Ga2Nb3TaB2 (P3m1, No. 156) | r²SCAN | average atomic basin volume of tantalum from Bader analysis: 14.4 Å3 | average atomic basin volume of niobium from Bader analysis: 14.2 Å3 | average atomic basin volume of gallium from Bader analysis: 19.8 Å3 | average atomic basin volume of boron from Bader analysis: 11.9 Å3